compound	space group	system	functional	density of states within about 0.4 eV of the Fermi level [states/eV per atom]
Sn<sub>4</sub>Zn<sub>4</sub>Te<sub>3</sub>Se<sub>5</sub>	No. 35	Cmm2 order with 58% unlike pairs	HSE	0.087